Simulation summary

LDA run on Cu6Zn (R-3, rhombohedral), substitutional Hg impurity at the Zn site (Hg_Zn), site fraction 1/4 (remark: doubtful: it includes the strain energy of another functional's geometry) finished: ΔE_sub = 0.5 eV
PET-OMAD-S (machine-learned potential) run on Cu2RhSe4 (P2/m, monoclinic), substitutional P impurity at the Se site (P_Se) (next to 2 Cu and 2 Rh), site fraction 1/16 finished: ΔE_sub = 0.6 eV
PBEsol run on Cr3V (P4/mmm, tetragonal), substitutional Mn impurity at the vanadium site (Mn_V), site fraction 1/8 finished: ΔE_sub = 0.2 eV
PBEsol run on InRu2Ta (P4/mmm, tetragonal), substitutional Ge impurity at the In site (Ge_In), site fraction 1/8 (remark: doubtful) finished: ΔE_sub = 0.3 eV
MACE-MPA-0+D3(BJ) (machine-learned potential) run on ilmenite-type calcium stannate, substitutional Pd impurity at the Ca site (Pd_Ca), site fraction 1/6 finished: ΔE_sub = 7.2 eV
SevenNet-0 (machine-learned potential) run on Hf3In3Rh2 (P-62m, hexagonal), substitutional Pt impurity at the Rh site (Pt_Rh), site fraction 1/6 finished: ΔE_sub = -0.4 eV
r2SCAN+rVV10 run on Al9CoMoRu (R3, rhombohedral), substitutional Au impurity at the Co site (Au_Co), site fraction 1/4 (remark: doubtful: it includes the strain energy of another functional's geometry) finished: ΔE_sub = -0.2 eV
HSE06 run on IrMgP (P21/c, monoclinic), substitutional Fe impurity at the Ir site (Fe_Ir), site fraction 1/8 finished: ΔE_sub = 2.3 eV
r2SCAN+rVV10 run on As3Ga2In2Sb (Fmm2, orthorhombic), substitutional Si impurity at the Sb site (Si_Sb), site fraction 1/4 finished: ΔE_sub = 1.1 eV
r2SCAN run on Ge3SbTe5Tl (Cm, monoclinic), substitutional Se impurity at the Te site (Se_Te) (site 3 of 5), site fraction 1/15 finished: ΔE_sub = -0.1 eV
WC run on CaCu2O4 (Pmna, orthorhombic), substitutional Cd impurity at the Cu site (Cd_Cu), site fraction 1/8 (remark: doubtful: it includes the strain energy of another functional's geometry) finished: ΔE_sub = 0.4 eV
PET-OMat-S+D3(BJ) (machine-learned potential) run on Al3As2In5Sb6 (Pm, monoclinic), substitutional Se impurity at the Sb site (Se_Sb) (site 1 of 6), site fraction 1/12 finished: ΔE_sub = -0.6 eV
LDA run on Bi10Se3 (R-3m), Te substituting for Se (3-fold site), 1 in 12 (remark: doubtful: it includes the strain energy of another functional's geometry) finished: ΔE_sub = 0.3 eV
LDA run on Cd3Hg3S2Te4 (Pm), P substituting for Te (site 3 of 4), 1 in 8 (remark: doubtful: it includes the strain energy of another functional's geometry) finished: ΔE_sub = 1.0 eV
PBEsol run on La5AuSn2 (Pbam), Ge substituting for Sn, 1 in 8 finished: ΔE_sub = 0.1 eV
vdW-DF3-opt2 run on silicon-III, Mg substitutional (Mg_Si), site fraction 1/64 (remark: doubtful: it includes the strain energy of another functional's geometry) finished: ΔE_sub = 1.0 eV